Computed values

Formula, Space group, System, Method, Remark, Surface energy γ [J/m2], experiment
CoNiSi₃V, R3m, "(112̄0) facet, 5.7 Å film", GGA-PBEsol, -, 2.28, -
OSZn₂, P4/mmm, "(110) facet, 7.1 Å film", revPBE, -, -0.02, -
CoNbO₄, C2/m, "(100) facet, 11.5 Å film", BLYP, doubtful: it includes the strain energy of another functional's geometry, 1.23, -
rutile-type zirconium oxide, -, "(001) facet, 6.5 Å film", GGA-PBEsol, -, 1.52, "ZrO2 (monoclinic, P21/c): mean surface energy = 3.4 J/m² (surface enthalpy, anhydrous surface, averaged over facets, calorimetry on nanoparticles)"
titanium orthosilicate (TiSiO₄), Cmmm, "(100) facet, 9.4 Å film", GGA-PBE, -, 0.69, -
ordered AlP₀.₂₅As₀.₅Sb₀.₂₅, R3m, "(112̄0) facet, 10.2 Å film", revTPSS, doubtful: it includes the strain energy of another functional's geometry, 0.65, -
ordered Hf₀.₅Ti₀.₅O₂, P2₁2₁2, "(010) facet, 10.1 Å film", RPBE, doubtful: it includes the strain energy of another functional's geometry, 0.99, -
CoFeNi, I4mm, "(100) facet, 6.1 Å film", SevenNet-0 (machine-learned potential), -, 2.21, -
γ-nickel, -, "(001) facet, 3.5 Å film", GGA-PBE, doubtful: it includes the strain energy of another functional's geometry, 2.22, Ni (Fm-3m): mean surface energy = 2.28 J/m² (crystal-vapor)
CCsNO, Pnma, "(100) facet, 11.7 Å film", SCAN, doubtful: it includes the strain energy of another functional's geometry, 0.12, -
NiAs-type SnCu, P63/mmc, "(10-10) surface, 7.3 Å film", GGA-PBE, -, 0.77, -
ordered AlP₀.₂₅As₀.₂₅Sb₀.₅, Cm, "(010) facet, 4.1 Å film", r²SCAN, -, 0.55, -
GePt₃, C2/m, "(010) facet, 11.7 Å film", MACE-MPA-0 (machine-learned potential), -, 1.63, -
TaW, Cmmm, "(100) facet, 6.4 Å film", MACE-MPA-0 (machine-learned potential), -, 3.36, -
PdZn, R3̄m, "(112̄0) facet, 7.1 Å film", GGA-PBE, doubtful: it includes the strain energy of another functional's geometry, 1.15, -
ordered Sc₀.₈Al₀.₂N, Immm, "(010) facet, 4.4 Å film", RPBE, doubtful: it includes the strain energy of another functional's geometry, 0.96, -